Simulation summary

Formula	Space group	System	Theory	Remark	Result
interstitial H near the interface of HfSiO4 on Si(001)	-	0.1 Å into the Si from interface 1, the upper (001) face of Si against HfSiO4, bonded to 1 O at charge +1, bonded to 1 Si at charge -1	TASK	one site in one model; includes a wider rearrangement of the stack; its rebonding leaves an atom further out short of a bond; not converged with the cell's size; its depth differs with its charge; the same calculation in HSE06 missed its lab check	effective U for charge state 0 -1.49 eV
zircon-type HfSiO4	-	complex of a nitrogen-for-oxygen substitution and a nitrogen-for-oxygen substitution, charge +1, spin 1/2, about C1 symmetry, nucleus: N with 1 N at 1.37 Å, 1 Si at 1.76 Å and 2 Hf at 2.25 to 2.39 Å, part of the defect, 1.37 Å from the atom with the most spin	r2SCAN on HSE06 geometries	a lower, rearranged state exists	quadrupolar coupling constant CQ for nitrogen-14 4.44 MHz; Voronoi atomic spin population ρ 0.228 electrons
shorted metal-ferroelectric-metal structure of Pca2_1 Hf0.5Zr0.5O2(001) with Mo(110) as top and bottom electrodes	-	8 cation planes thick, ordered alloy, bcc Mo strained to fit the film, abrupt single-domain model, polarization counted from cubic fluorite, with Mg in place of all the outermost cations and 1 O removed for each outermost cation at its top interface, polarized toward the top interface, at the interface that the polarization points toward	r2SCAN+rVV10	not checked against measurements; the film became distorted at an interface; the film reconstructed here	N_contacts/A for Mg(film)–Mo(electrode) 18.9 per nm²; smallest interatomic separation between film-side Mg and electrode-side Mo 2.96 angstrom; average Mg(film)–Mo(electrode) contact distance 3.23 angstrom
alpha-Al2O3	R-3c	C on Al's site, net spin 0 μB at charge -1 and 1 μB at charge -2, in a metastable form at charge -1	hybrid DFT (HSE06)	it has rearranged away from the named sites; one charge is never the lowest (negative U); one vibration describes it poorly; such barriers missed their lab check, and real ones can be far lower	electron capture barrier Eb (classical, CCD, initial charge state q = -1) 0.06 eV; Marcus electron-capture barrier, q = -1 0.00 eV; activation barrier for capture of a hole at charge -2, Marcus model 1.07 eV
T-phase (P42/nmc) Hf0.5Zr0.5O2 (101) film with 6 layers of metal ions and vacuum on both sides	-	indexed on a 3.6 × 3.6 × 5.2 Å cell, Hf and Zr in alternate planes, bare, doped with 2 N for O and 1 O vacancy per 45 Å² cell, dopants in the outermost cation layer	r2SCAN on r2SCAN+rVV10 geometries	the same calculation in r2SCAN+rVV10 missed its lab check; the doped film is only metastable; the doped film is only metastable with the dopants in the middle; includes a rearrangement of a face with the dopants in the middle	dopant segregation energy ΔE_seg from the middle of the film (negative when favoured) -0.319 eV per N
gaseous SnEt2Cl	-	name: chlorodiethyltin	binary-encounter-Bethe (BEB) theory on G0W0 levels//ωB97X-D3(BJ)	not checked against measurements	total ionization cross section at an incident electron energy of 50 eV 19.8 Å²; total ionization cross section at an incident electron energy of 70 eV 20.4 Å²; total ionization cross section at an incident electron energy of 100 eV 19.3 Å²; total ionization cross section at an incident electron energy of 200 eV 14.7 Å²; total ionization cross section at an incident electron energy of 500 eV 8.35 Å²; total ionization cross section at an incident electron energy of 1000 eV 4.99 Å²
an O vacancy near the interface of amorphous SiO2 on β-Ga2O3(-201)	-	0.9 Å into the β-Ga2O3 from interface 2, at a site bonded to 3 Ga, Fermi level at the VBM of β-Ga2O3, against O2 molecules	HISS	one site in one model; not converged with the cell's size; not checked against measurements	E_f (q = +2) -1.66 eV
Ga vacancy near the pseudomorphic Al0.5Ga0.5N/GaN(0001) interface	-	1.6 Å into the Al0.5Ga0.5N from interface 1, the Ga face, (0001), of GaN against Al0.5Ga0.5N, at a site bonded to 4 N, Fermi level at the VBM of GaN, against α-Ga	HISS	one site in one model; a broken-symmetry spin state; a hybrid's energy for a metal is a doubtful reference; not checked against measurements	E_f (q = +1) 6.67 eV
dissociation of adsorbed Al(N(CH3)2)2(Cp) into Al(N(CH3)2)(Cp) and N(CH3)2, both adsorbed, on Al-terminated Ni2Al3(10-11)	-	-	r2SCAN+rVV10//rev-vdW-DF2	the same calculation in rev-vdW-DF2 missed its lab check	transition-state energy referenced to the vapor-phase reactant -2.53 eV
hexagonal TaSi2	P6222	nitrogen interstitial, under 1 bar each of NH3 and H2, if no compound forms	DFT (r2SCAN)	not checked against measurements	log₁₀ ceq (dissolved N atoms per host atom, T = 100 °C) -32.1; log₁₀ ceq (dissolved N atoms per host atom, T = 400 °C) -17.4; log₁₀ ceq (dissolved N atoms per host atom, T = 800 °C) -10.3
α-cristobalite SiO2(101) with a surface NH2 density of 4.9 nm⁻²	-	etch step (*O)3Si(NH2) + HF(g) + H2O(g) → (*O)2SiF(NH2) + *OH + H2O(g) (HF breaking the Si-O back bond, with H2O as the proton's relay), 1.63 nm² cell	rev-vdW-DF2//r2SCAN+rVV10	r2SCAN+rVV10 missed its lab check on barriers; a lower path may exist; the surface is metastable, as it has a lower form	Ea (from the adsorbed state) 1.46 eV; ΔE‡ measured from the separated reactants 0.18 eV; reverse barrier from the adsorbed products 0.21 eV
InGaZnO4 (amorphous)	-	reaction Zn-O + NH3 → Zn-NH2 + H-O of one molecule with one Zn-O bond, at one 1.97 Å bond picked as typical, with the attacked Zn bonded to 5 O, and the leaving O to 1 Zn and 3 In at angles of 92°, 115° and 139° to the bond	r2SCAN+rVV10	barely checked against measurements; a learned potential made the glass; other bonds change too; probably about 0.2 eV too low, to judge by coupled cluster on molecules; the search is unsure in glasses with a metal; the attacked bond doesn't fully break	E(TS) − E(free molecule) − E(empty glass) 1.72 eV
cubic CaF2	-	hydrogen interstitial, net spin 0 μB at charge +1 and 1 μB at charge 0	DFT (r2SCAN)	one charge is never the lowest (negative U); from an extrapolated curve; such values missed their lab check	relaxation energy in charge state 0, from the equilibrium geometry of charge state +1 6.21 eV
amorphous In-Ga-Zn oxide (In:Ga:Zn = 3:1:2)	-	Ga atom (neighbours O at 1.94, 1.95, 1.99 and 2.01 Å; H at 1.65 Å; nearest metal Ga at 2.97 Å; 1.65 Å from the defect) at an O vacancy holding one H (charge 0; as H on metal; the missing O was bonded to 2 In and 1 Ga; nearest metals Ga at 1.8 Å, In at 2.4 Å, In at 2.5 Å, Ga at 3.1 Å and Zn at 3.2 Å)	DFT (r2SCAN)	not checked against measurements; a learned potential made the glass; it may ionize in a larger cell; this method's Ga and In couplings were 30 to 70% too small in two measured radicals; the isotropic part lacks core polarization; this form is never the stable one in HSE06	isotropic ⁶⁹Ga hyperfine interaction A_iso 218 MHz; smallest-magnitude principal value of the ⁶⁹Ga hyperfine tensor 203 MHz; principal value of A(⁶⁹Ga) with the second-largest magnitude 204 MHz; principal value of A(⁶⁹Ga) with the largest magnitude 246 MHz
cyclo[C(CH2CH3)CH2CH2CH2CH]* on Rh(100)	-	-	detailed balance with unit sticking on optB88-vdW//rev-vdW-DF2	the same calculation in rev-vdW-DF2 missed its lab check on binding energies	log10 of the rate constant for desorption in s⁻¹ at 200 °C 0.3; log10 of the rate constant for desorption in s⁻¹ at 300 °C 3.4; log10 of the rate constant for desorption in s⁻¹ at 400 °C 5.5
otherwise clean Ge(001)-(2×1) surface	-	reaction Br* + H* → HBr(g) (recombinative desorption) at facing atoms of two dimer rows (Ge-Br and Sn-H), 2.56 nm² cell	rev-vdW-DF2//r2SCAN+rVV10	r2SCAN+rVV10 missed its lab check on barriers	activation energy barrier (Ea) 0.76 eV; reverse barrier from the adsorbed products 0.01 eV; overall kinetic barrier for reaction and desorption (largest cumulative climb between any state and a later one) 1.15 eV